[PBEsol + non-self-consistent spin-orbit coupling on rescaled r2SCAN geometries] tungsten (Im-3m), unsupported (110) film with a thickness of 1.12 nm, made, 5 atomic layers, 300 K, current along [1-1-1] (remark: not checked against measurements): G_ball/W (ΔEF = -0.2 eV) = 14.9 G₀/nm, G_ball/W (ΔEF = -0.1 eV) = 15.2 G₀/nm, G_ball/W (ΔEF = +0.1 eV) = 17.4 G₀/nm, G_ball/W (ΔEF = +0.2 eV) = 18.1 G₀/nm
[DFT (r2SCAN)] InGaZnO4 in the amorphous state, In atom (neighbours O at 2.03, 2.16, 2.22 and 2.32 Å; H at 1.89 and 2.45 Å; nearest metal In at 3.13 Å; 1.89 Å from the defect) at an O vacancy holding two H (charge 0; as two H on metals; the missing O was bonded to 2 In and 1 Zn; nearest metals In at 2.0 Å, In at 2.4 Å, Zn at 3.2 Å, Ga at 3.3 Å and Ga at 3.6 Å) (remark: not checked against measurements; a learned potential made the glass; with the core hole its sign may differ): In 1s binding energy shift without final-state effects, relative to the In average in the defect-free film = 0.27 eV, initial-state ΔBE(In 1s) vs. the same atom without the defect = 0.51 eV
[DFT (r2SCAN)] hexagonal La2O3 (P-3m1), Bi on La's site, in its lowest form at each charge (remark: not checked against measurements): trap level Et − Ev (2+/0) = 0.67 eV, d(ET − EV)/dp, +2/0 level = -16 meV/GPa, pressure coefficient of the (+2/0) transition level relative to the conduction band, as depth below the CBM = 18 meV/GPa
[r2SCAN + Boltzmann transport with a constant relaxation time] bcc strontium, r2SCAN structure (remark: this method missed its lab check on Hall coefficients for a constant mean free path): 295 K ordinary Hall coeff. (low field, − for electrons, + for holes) = 13.0 ×10⁻¹⁰ m³/C
[RPBE on rescaled r2SCAN geometries] platinum (Fm-3m), B at a vacancy trap site, vacancies in equilibrium, under 1 bar each of B2H6 and H2, if no compound forms (remark: not checked against measurements; run without spin, though r2SCAN would give the crystal moments; beyond the dilute limit, so only a formal value): log₁₀ solubility of B (B/host atomic ratio) at 100 °C = 7.0, log₁₀ solubility of B (B/host atomic ratio) at 400 °C = 6.6, log₁₀ solubility of B (B/host atomic ratio) at 800 °C = 6.5
[DFT (LDA)] rutile TiO2 supercell (16 formula units) containing 1 oxygen vacancy and 2 Al substituting for Ti, lowest arrangement found, (001) film at +2% biaxial strain, space group Cm, the ideal rutile cell's axes a ≤ b, single domain at 0 K and fixed strain (remark: the same calculation in r2SCAN+rVV10 missed its lab check; the rutile cell can't hold a distortion that may lower it; a very soft mode makes the permittivity uncertain normal to the film; the cell is polar, so this may be a frozen ferroelectric's response; undoped rutile TiO2 comes out much too soft): orientationally averaged static dielectric constant = 353, zero-frequency dielectric constant for E ⊥ film plane = 610, static dielectric tensor component εaa = 224, static dielectric constant along b = 224, c-axis static κ = 610
[transition-state theory on optB88-vdW//r2SCAN+rVV10] pristine TiN(100), reaction Ru(EtCp)2 → C14H17Ru* + H* (by C-H scission, on the surface's metal atoms; Ru(EtCp)2 = bis(ethylcyclopentadienyl)ruthenium) at a full inhibitor layer of trimethoxy(propyl)silane (bound by Si(nPr)(OMe)3 → SiC5H13O2* + CH3O*; 1.7 per nm²), less one molecule per cell,, 1.78 nm² cell, gas at 10 Pa (remark: not checked against measurements; a higher saddle may lie on the way; assumes that the H is carried off; from a constrained structure, not a true saddle; its electronic state is in doubt; other bonds change too; with estimated vibrations): log10 of the net rate per site in s⁻¹ at 150 °C, ignoring competing reactions = -1.2, log10 of the net rate per site in s⁻¹ at 250 °C, ignoring competing reactions = -1.2, log10 of the net rate per site in s⁻¹ at 350 °C, ignoring competing reactions = -1.2
[r2SCAN+rVV10] Na adatom on a free-standing 1H-MoS2 monolayer with a single top-side S vacancy, biaxially stretched by 2%, at the transition state for passing through: height above the mid-plane of the sheet = -0.67 Å, net Bader charge of Na = 0.78 e, Hirshfeld magnetic moment of Na = 0.00 μB, total magnetization = 1 μB, distance of closest approach between Na and S atoms = 2.36 Å, distance of closest approach between Na and Mo atoms = 2.49 Å
[harmonic transition-state theory on RPBE//rev-vdW-DF2] the reaction Ta(CO)* → Ta* + CO* on Al-terminated Al3Ta(110): log10 kf(200 °C) in s⁻¹ = -1.3, log10 kf(300 °C) in s⁻¹ = 1.4, log10 kf(400 °C) in s⁻¹ = 3.3, log10 of the reverse rate constant in s⁻¹ at 300 °C, per site at unit coverages = 10.9
[hybrid DFT (HSE06)] α-Al2O3 (R-3c), interstitial Ni, in its lowest form at each charge (remark: not checked against measurements): lowest principal value of the force dipole tensor at defect charge q = 0 (positive when it dilates the crystal) = 15.9 eV, intermediate principal elastic dipole component, charge 0 (sign convention: positive = expansive) = 17.7 eV, elastic dipole tensor, max. principal value (q = 0, > 0 for expansion) = 23.8 eV
[DFT (r2SCAN)] indium zinc oxide (amorphous, 5 In per 1 Zn), O atom (bonded to 4 In; to 3 In without the defect; 2.56 Å from the defect) at an O vacancy holding two H (charge 0; as two H on metals; the missing O was bonded to 3 In; nearest metals In at 2.0 Å, In at 2.1 Å, In at 2.3 Å, In at 2.8 Å and In at 3.3 Å) (remark: such values missed their lab check; a learned potential made the glass): C_Q (e²qQ/h) of ¹⁷O = 2.85 MHz, EFG asymmetry parameter η = 0.35
[r2SCAN+rVV10] bromine atom replacing selenium in a free-standing InSe monolayer (remark: a shallow level, mostly set by the cell's size; depends on the cell's size; such values missed their lab check): trap level Et − Ev (+/0) = 1.69 eV, trap depth Ec − Et (+/0) = 0.38 eV, ε(+1/0) vs. vacuum = -4.58 eV
[LAK on r2SCAN geometries] In2O3 in the amorphous state, In atom (bonded to 5 O; 3.20 Å from the defect) at interstitial H (charge +1; as a hydroxyl; nearest metals In at 2.6 Å, In at 2.6 Å, In at 2.9 Å, In at 3.0 Å and In at 3.2 Å) (remark: such values missed their lab check, which had only other elements; a learned potential made the glass): ¹¹⁵In C_Q = 223 MHz
[HSE06-D3(BJ)//r2SCAN+rVV10] amorphous Ta2O5 surface bearing 4.7 OH groups per nm², reaction O-H* + MoO2Cl2 → O-MoO2Cl* + HCl at a full inhibitor layer of (dimethylamino)trimethylsilane (bound by SiMe3(NMe2) + H* → SiC3H9* + C2H7N; 3.9 per nm²), less one molecule per cell,, 1.27 nm² cell (remark: not checked against measurements; one patch of a glass that a learned potential made; the slab has a lower form): apparent activation energy relative to the separated reactants = -0.12 eV, activation barrier relative to the adsorbed state = 0.78 eV, change in transition-state energy due to the inhibitor (inhibited − uninhibited, most favorable site on each) = 1.26 eV, reaction energy before product desorption, relative to the separated reactants = -0.86 eV, reaction energy from the separated reactants to the separated products = -0.52 eV
[DFT (r2SCAN)] S interstitial at the asymmetric 70° (10 -6 -4 1)/(8 -6 -2 -9) grain boundary in hcp Ru, site ranked 55 of 76 from the most stable by a learned potential, 0.99 solute atoms per nm² (remark: not checked against measurements): segregation energy relative to the most stable bulk Ru site (negative = bound) = -1.11 eV
[transition-state theory on rev-vdW-DF2//r2SCAN+rVV10] wurtzite-structure (B4) CoO(0001) with 5.7 bridging OH per nm², standing in for the native oxide of cobalt, reaction O-H* + Hf(NEtMe)4 → O-Hf(NEtMe)3* + HNEtMe (Hf(NEtMe)4 = tetrakis(ethylmethylamido)hafnium), 1.40 nm² cell, gas at 10 Pa (remark: this method missed its lab check on sticking probabilities; includes a rearrangement of the surface; this method nearly closes the oxide's gap): Arrhenius activation energy of the surface reaction starting from the adsorbed state at 250 °C = 0.10 eV, log10[k(250 °C)/s⁻¹] for the adsorbed precursor state reacting = 12.6
[PBE0-D3(BJ)//ωB97X-D3(BJ)] gas-phase dissociation AlMe(NH3) → AlMe + NH3 (remark: not checked against measurements): bond strength (BDE, 0 K) = 0.46 eV
[ωB97M-V//ωB97X-D3(BJ)] gaseous MoH(CO)2, name: dicarbonylhydridomolybdenum (remark: a ground state's spin is unsure): weight of Mo-centered 4d orbitals in the relaxed anion's excess-electron orbital = 59 %, weight of O-centered 2p orbitals in the relaxed anion's excess-electron orbital = 21 %, weight of C-centered 2p orbitals in the relaxed anion's excess-electron orbital = 17 %, excess-electron orbital RMS radius (optimised anion) = 1.7 Å
[CCSD(T)//ωB97X-D3(BJ)] SiCl3⁻ formation by electron attachment to gas-phase SiCl3I with loss of a neutral iodine atom (remark: not checked against measurements): reaction threshold energy from thermochemistry at 0 K = 0.15 eV
[harmonic transition-state theory on rev-vdW-DF2] reaction SiN(CH3)2* → N(CH3)2* + Si* on Si-terminated tetragonal WSi2(112) (remark: this method missed its lab check on barriers; no saddle, as the path falls straight to the products): log10 of the reverse rate constant in s⁻¹ at 300 °C, per site at unit coverages = 8.0
[HSE06 on r2SCAN+rVV10 geometries] polar orthorhombic HfO2 (space group Pca2₁), stress-free, lowest unconstrained path found for polarization reversal in 32 formula units (remark: not checked against measurements): ferroelectric switching energy barrier = 71.3 meV per formula unit
[HSE06 on r2SCAN geometries] amorphous In-Ga oxide (In:Ga = 1:2), Ga atom (neighbours O at 1.79, 1.86, 1.86 and 1.89 Å; nearest metal Ga at 3.10 Å; 3.91 Å from the defect) at an O vacancy (charge +1; the missing O was bonded to 3 Ga; nearest metals Ga at 1.6 Å, Ga at 1.9 Å, Ga at 2.2 Å, In at 3.2 Å and Ga at 3.7 Å) (remark: a learned potential made the glass; this form is never the stable one in HSE06): spin-up minus spin-down s-electron count in the atomic PAW sphere = 0.004 electrons, p-electron spin moment of the atom within its PAW sphere = 0.004 electrons, nd↑ − nd↓ in the atom's PAW sphere = 0.001 electrons
[scalar-relativistic MP2] an isolated pair of neutral S and Lu atoms, lowest electronic state found, head-on collision, by centre-of-mass energy (remark: not checked against measurements): distance of closest approach at 1 eV = 1.697 Å, distance of closest approach at 3 eV = 1.644 Å, distance of closest approach at 10 eV = 1.513 Å, distance of closest approach at 30 eV = 1.304 Å, distance of closest approach at 300 eV = 0.806 Å, distance of closest approach at 1000 eV = 0.573 Å
[r2SCAN+rVV10] initially bare Si0.5Ge0.5(100), with buckled dimers (p(2×2)), after adsorbing 0.8 HCl per nm², 1.23 nm² cell (remark: from a provisional projection; one random arrangement of the alloy): mean Cl-Si ICOHP for added chlorine bonded to 1 Si = -6.98 eV, avg. Cl-Si bond order from ICOBI, added Cl on 1 Si = 0.88
[r2SCAN+rVV10] gallium-doped tetragonal Hf0.5Zr0.5O2 (space group P42/nmc) with Ga on 6.25% of its cation sites and compensating vacancies on 1.56% of its O sites, clamped to the polar phase's (001) plane at -2% biaxial strain, in its own lowest orientation, one quasi-random Hf15Zr15Ga2O63 cell (remark: the tetragonal cell is distorted, and is tetragonal only on average): average effective coordination number of O = 3.2, mean O bond length = 2.108 Å
[r2SCAN-D4/SMD//B3LYP-D4 with 12 explicit outer waters] reaction of [SnF5(OH)]²⁻ with HF in water to give [SnF6]²⁻ and H2O (remark: not checked against measurements, and ωB97M-V/SMD's mean absolute error on binding constants is 1.8 log units): log K at 25 °C = 1.4
[ωB97M(2) with measured sublimation enthalpies and rev-vdW-DF2's formation energy of the solid] reaction Ti(CH3CH(CH3)O)4(g) + 2 Al(N(CH3)2)3(g) → TiAl2(s) + 4 CH3CHCH2(g) + 2 CH3NCH2(g) + 4 HCN(g) + 4 CO(g) + 13 H2(g) (remark: the same calculation in ωB97M-V missed its lab check): reaction enthalpy ΔH at T = 298 K = 21.28 eV
[r2SCAN+rVV10] MgSiO3 in the amorphous state, reaction Mg-O + H2O → Mg-OH + H-O of one molecule with one Mg-O bond, at one 1.99 Å bond picked as typical, with the attacked Mg bonded to 5 O, and the leaving O to 1 Si and 2 Mg at angles of 121° and 145° to the bond (remark: a learned potential made the glass; other bonds change too; rough, as the saddle's unstable mode wasn't resolved; the attacked bond doesn't fully break; the product is barely a minimum): ZPE of the transition state minus that of the free gas and the empty glass = 0.11 eV
[rev-vdW-DF2//r2SCAN+rVV10] α-cristobalite SiO2(101) with 4.9 single silanols per nm², reaction O-HfCl3* + HCOOH → O-HfCl2(O2CH)* + HCl (co-reactant's ligand exchange; following O-H* + HfCl4 → O-HfCl3* + HCl; the grafted Hf is bonded to one O and one OH of the surface), 1.63 nm² cell (remark: r2SCAN+rVV10 missed its lab check on barriers; the saddle may be that of another motion): Ea from the adsorbed state = 0.84 eV, TS energy vs. separated reactants = -0.11 eV, reverse activation energy from the adsorbed products = 0.04 eV, overall energy barrier including desorption (largest rise from any state to a later one) = 1.00 eV
[ωB97M-V/C-PCM//B3LYP-D4] the aqueous oxidation of the Si-H bond of Si(OH)3-H by HO2⁻, 3 further explicit waters, etchant at 1 mol/L, multistep oxidation (remark: this method missed its lab check; probably too high, as this functional overestimates saddles with a long O-O bond): overall free-energy barrier ΔG‡ (25 °C, largest climb from the reactants or any earlier minimum) = 62.7 kJ mol⁻¹, base-10 logarithm of the per-bond Eyring rate in s⁻¹ at 25 °C and an etchant concentration of 1 mol L⁻¹ = 1.8
[DD-RSH-CAM] LiNbO3-type lithium tantalate, interstitial Ru (Ru(i)) (remark: a lower state may be missing; less sure for a partly filled d or f shell; this method missed its lab check): trap level Et − Ev (2+/0) = 5.59 eV, trap depth Ec − Et (2+/0) = 1.03 eV
[DFT (r2SCAN)] F interstitial in amorphous In-Ga-Zn-O (In:Ga:Zn = 2:2:1), Fermi level at the conduction band minimum, against ½F2 (remark: a learned potential made the glass; not checked against measurements): σ(E_f) over sites, q = -1 = 0.34 eV